DFT-HSE06 gives GaSbTe [R-3m] a calculated band-gap energy of 0.26 eV.
r2SCAN, for the best-conducting or the mean polarisation gives AlI$_{3}$La$_{2}$ [P-3m1] (wavelength: 555, thickness: 200) (remark: above a zero of ε1 at 0.99 eV that is too damped to count) a lowest plasmon energy (best-conducting or mean polarization) of 14.38 eV.
DFT-r2SCAN predicts that a (103) slab of RbSbSr [P4/nmm] has a surface energy of 0.30 J/m2.
r2SCAN+rVV10 predicts that a (13-3) slab of Al$_{2}$GaSb$_{3}$ [Cc] has a surface energy of 0.74 J/m2.
r2SCAN+D4 gives O$_{8}$SeTe$_{3}$ [P-1] a min. optical phonon freq. (Γ point) of 36 cm-1, a highest zone-centre vibrational frequency including the LO shift of 826 cm-1 and an out-of-plane static dielectric constant of 11.88.
Slack's formula on r2SCAN+rVV10's elastic constants predicts that Cs$_{2}$SnTe$_{4}$Zn [C2/c] has a κ$_{lat}$ at 300 K from Slack's equation of 0.1 W/m·K.
DFT-r2SCAN predicts that In$_{3}$Li$_{2}$NaS$_{3}$Se$_{3}$ [P31m] has a total magnetic moment per atom of 0.00 μB/atom.
DFT-r2SCAN gives chalcopyrite P$_{2}$SnZn an electronic part of the relative permittivity at the r²SCAN level of 10.56. As measured, it has an electronic permittivity of 8.08 (chalcopyrite, 300 K).
r2SCAN+rVV10 predicts that Ge2SeS [Pmn21] has a ρ$_{calc}$ of 4.75 g/cm^3, a decomposition energy ΔE$_{d}$ (compound minus competing phases) of 31 meV/atom and a cohesive energy of the solid of 3.72 eV/atom.
DFT-r2SCAN gives Cu2Al3 [P-3m1] an E$_{form}$ of -0.19 eV/atom.
r2SCAN+rVV10 gives CoGaTe$_{3}$ [P-3m1] a shear modulus of 19 GPa and a modulus of elasticity in tension of 48 GPa.
Boltzmann equation in the hybrid HSE06 predicts that As$_{7}$Cd$_{4}$CeLiSr$_{4}$ [R3m] (temperature: 300) has a κ$_{l}$,avg (HSE06, T = 300 K) of 2.3 W/m·K, a smallest eigenvalue of κ$_{lat}$ (HSE06, phonon BTE, T = 300 K) of 1.36 W/m·K, a max/min LTC anisotropy at 300 K (DFT-HSE06 + BTE) of 2.03, a phonon ⟨Γ/ω⟩ at 300 K (HSE06, BTE) of 2.24 % and a κ$_{C}$/(κ$_{P}$ + κ$_{C}$) at 300 K (phonon BTE, HSE06) of 6.80 %.